Simulation summary

Task: estimate the r2SCAN, harmonic result for BeSiAsP (Cc).
Answer: lowest optical phonon at Γ (negative if imaginary) by r2SCAN 147 cm⁻¹, highest phonon at Γ without the LO shift by r2SCAN 582 cm⁻¹, lowest phonon among the waves that double the cell (negative if imaginary) by r2SCAN 106 cm⁻¹, most imaginary phonon (negative, or 0 if there is none) by r2SCAN 0 cm⁻¹, top of the phonon spectrum by r2SCAN 596 cm⁻¹ and mean phonon frequency by r2SCAN 342 cm⁻¹

Task: estimate the r2SCAN, harmonic result for AgBiTe₂ (R3̄m) (element: Ag).
Answer: lowest optical phonon at Γ (negative if imaginary) by r2SCAN 48 cm⁻¹, highest phonon at Γ without the LO shift by r2SCAN 117 cm⁻¹, lowest phonon among the waves that double the cell (negative if imaginary) by r2SCAN -39 cm⁻¹, most imaginary phonon (negative, or 0 if there is none) by r2SCAN -39 cm⁻¹ and top of the phonon spectrum by r2SCAN 135 cm⁻¹

Q: What does r2SCAN, harmonic give for CaYAlO₄ (I4mm)?
A: The lowest optical phonon at Γ (negative if imaginary) by r2SCAN is 128 cm⁻¹, the highest phonon at Γ without the LO shift by r2SCAN is 810 cm⁻¹, the lowest phonon among the waves that double the cell (negative if imaginary) by r2SCAN is -97 cm⁻¹, the most imaginary phonon (negative, or 0 if there is none) by r2SCAN is -97 cm⁻¹ and the top of the phonon spectrum by r2SCAN is 873 cm⁻¹.

Q: What does r2SCAN, harmonic give for YNiSi₂ (Cmcm)?
A: The lowest optical phonon at Γ (negative if imaginary) by r2SCAN is 124 cm⁻¹, the highest phonon at Γ without the LO shift by r2SCAN is 423 cm⁻¹, the lowest phonon among the waves that double the cell (negative if imaginary) by r2SCAN is 70 cm⁻¹, the most imaginary phonon (negative, or 0 if there is none) by r2SCAN is 0 cm⁻¹, the top of the phonon spectrum by r2SCAN is 423 cm⁻¹ and the mean phonon frequency by r2SCAN is 237 cm⁻¹.

Task: estimate the r2SCAN, harmonic result for Rh₂CuSi (Fm3̄m).
Answer: lowest optical phonon at Γ (negative if imaginary) by r2SCAN 200 cm⁻¹, highest phonon at Γ without the LO shift by r2SCAN 263 cm⁻¹, lowest phonon among the waves that double the cell (negative if imaginary) by r2SCAN 100 cm⁻¹, most imaginary phonon (negative, or 0 if there is none) by r2SCAN 0 cm⁻¹, top of the phonon spectrum by r2SCAN 326 cm⁻¹ and mean phonon frequency by r2SCAN 201 cm⁻¹

Q: What does r2SCAN, harmonic give for LaAlF₆ (R3̄m)?
A: The lowest optical phonon at Γ (negative if imaginary) by r2SCAN is -50 cm⁻¹, the highest phonon at Γ without the LO shift by r2SCAN is 619 cm⁻¹, the lowest phonon among the waves that double the cell (negative if imaginary) by r2SCAN is 79 cm⁻¹, the most imaginary phonon (negative, or 0 if there is none) by r2SCAN is -50 cm⁻¹ and the top of the phonon spectrum by r2SCAN is 717 cm⁻¹.

Q: What does r2SCAN+rVV10, harmonic give for KOH·2H₂O (I4mm)?
A: The lowest optical phonon at Γ (negative if imaginary) by r2SCAN is 73 cm⁻¹, the highest phonon at Γ without the LO shift by r2SCAN is 3797 cm⁻¹, the lowest phonon among the waves that double the cell (negative if imaginary) by r2SCAN is 32 cm⁻¹, the most imaginary phonon (negative, or 0 if there is none) by r2SCAN is 0 cm⁻¹, the top of the phonon spectrum by r2SCAN is 3800 cm⁻¹ and the mean phonon frequency by r2SCAN is 1050 cm⁻¹.

Task: estimate the r2SCAN, harmonic result for Na3PO4 (I-42d).
Answer: lowest optical phonon at Γ (negative if imaginary) by r2SCAN 41 cm⁻¹, highest phonon at Γ without the LO shift by r2SCAN 1031 cm⁻¹, lowest phonon among the waves that double the cell (negative if imaginary) by r2SCAN 30 cm⁻¹ and top of the phonon spectrum by r2SCAN 1089 cm⁻¹

Task: estimate the r2SCAN+rVV10, harmonic result for Lu₂TeO₆ (P2₁2₁2).
Answer: lowest optical phonon at Γ (negative if imaginary) by r2SCAN 54 cm⁻¹, highest phonon at Γ without the LO shift by r2SCAN 744 cm⁻¹, lowest phonon among the waves that double the cell (negative if imaginary) by r2SCAN 27 cm⁻¹, most imaginary phonon (negative, or 0 if there is none) by r2SCAN 0 cm⁻¹, top of the phonon spectrum by r2SCAN 757 cm⁻¹ and mean phonon frequency by r2SCAN 364 cm⁻¹

Task: estimate the r2SCAN+rVV10, harmonic result for CsVN₂ (Fd3̄m).
Answer: lowest optical phonon at Γ (negative if imaginary) by r2SCAN 94 cm⁻¹, highest phonon at Γ without the LO shift by r2SCAN 1051 cm⁻¹, lowest phonon among the waves that double the cell (negative if imaginary) by r2SCAN 42 cm⁻¹, most imaginary phonon (negative, or 0 if there is none) by r2SCAN 0 cm⁻¹, top of the phonon spectrum by r2SCAN 1051 cm⁻¹ and mean phonon frequency by r2SCAN 334 cm⁻¹

Task: estimate the r2SCAN+D4, harmonic result for PSF3 (Pnma).
Answer: lowest optical phonon at Γ (negative if imaginary) by r2SCAN 5 cm⁻¹, highest phonon at Γ without the LO shift by r2SCAN 1011 cm⁻¹, lowest phonon among the waves that double the cell (negative if imaginary) by r2SCAN 5 cm⁻¹, most imaginary phonon (negative, or 0 if there is none) by r2SCAN 0 cm⁻¹, top of the phonon spectrum by r2SCAN 1020 cm⁻¹ and mean phonon frequency by r2SCAN 374 cm⁻¹

Task: estimate the r2SCAN, harmonic result for Ca2PbF6 (P-6).
Answer: lowest optical phonon at Γ (negative if imaginary) by r2SCAN 42 cm⁻¹, highest phonon at Γ without the LO shift by r2SCAN 409 cm⁻¹, lowest phonon among the waves that double the cell (negative if imaginary) by r2SCAN 30 cm⁻¹, most imaginary phonon (negative, or 0 if there is none) by r2SCAN 0 cm⁻¹, top of the phonon spectrum by r2SCAN 448 cm⁻¹ and mean phonon frequency by r2SCAN 219 cm⁻¹